DFT results

With HSEsol+SOC, we obtain for the (100) surface of CaPt3P (I4mm) (4.0 Å film) a work function of 3.9 eV.
Calculations on a sulfur-on-oxygen substitution (site 1 of 3) in double perovskite Ca2AlTaO6 (1 in 24) with SCAN+rVV10 (remark: doubtful: it includes the strain energy of another functional's geometry) yield a substitution energy of 5.1 eV.
Calculations on monoclinic FeCoTe4 (P2/m) with rVV10 yield a bulk modulus of 45 GPa.
Calculations on a silicon-on-selenium substitution in 2H-ZnSe (1 in 18) with r²SCAN+D3(BJ) yield a net spin magnetisation per cell of 2 μ_B and a highest spin moment of any atom of 0.468 μ_B.
Calculations on a neutral vacant gallium site (site 4 of 5) in rhombohedral Ga5Al2Sb7 (R3m) (42-atom cell) with PBEsol+D3(BJ) yield a highest spin moment of any atom of 0.204 μ_B.
With MS0, we obtain for tetragonal CrRu5Si4 (P4/mmm) (remark: not the ground state; doubtful) a spin polarisation of the electronic states near the Fermi level of 40.88 %.
Calculations on KInAs (P-1) with HSE06 hybrid DFT yield a directional harmonic mean hole mass ⟨1/mh*⟩⁻¹ of 0.691 m0.
Calculations on cubic NiSn2 (Fm-3m) with DFT-LDA yield a volume per atom of 19 A^3/atom.
Calculations on BaSrSn3O8 (Cm) with MACE-MPA-0 (machine-learned potential) yield a volume per atom of 16 A^3/atom.
Calculations on monoclinic Ti2W (P2_1/m) with TM yield a near-Fermi-level density of states (DOS, window half-width ≈ 0.2 eV) of 1.385 states/eV per atom.
With r²SCAN+D3(BJ)-ATM+SOC, we obtain for the tetragonal Sr4SnP (101) surface (P4/mmm) (4.4 Å film) a near-Fermi-level density of states (DOS, window half-width ≈ 0.2 eV) of 0.627 states/eV per atom.
Calculations on the hexagonal Ni2Si (10-10) surface (P-62m) (16.6 Å film) with r²SCAN+rVV10 yield a near-Fermi-level density of states (DOS, window half-width ≈ 0.2 eV) of 0.445 states/eV per atom.